An O atom (bonded to 1 Ga and 3 Zn at 1.88 to 2.14 Å) in amorphous InGaZnO₄ with a low mass density of 5.24 g cm⁻³ (defect-free, melt-quenched sample 8) was studied in r2SCAN with semicore states (remark: such values missed their lab check; a learned potential made the glass), where its ¹⁷O quadrupole coupling constant (C_Q) equals 2.07 MHz.